* NbC [Fm-3m], V_C–N complex, N adjacent to 6 Nb: r2SCAN shortest N-Nb distance 2.32 Å, distance of N from the nearest ideal C site (a vacated one) 0.00 Å